DFT results

| Compound | Space group | Theory | Result | experiment |
|---|---|---|---|---|
| fcc titanium | - | GGA-PBE | C44 57.91 GPa; Poisson's ratio (Voigt–Reuss–Hill average) 0.346; speed of sound (longitudinal, polycrystalline) 5.835 km/s | Ti (P63/mmc): Poisson's ratio = 0.31 (polycrystal, 298 K), longitudinal speed of sound = 6100 m/s (298 K) |
| BaMgS2 | R-3m | MACE-MPA-0 (machine-learned potential) | C44 28.80 GPa; Poisson's ratio (Voigt–Reuss–Hill average) 0.329; speed of sound (longitudinal, polycrystalline) 4.633 km/s; shear sound speed (polycrystalline) 2.341 km/s; elastic Debye temperature θ_D 266.3 K | - |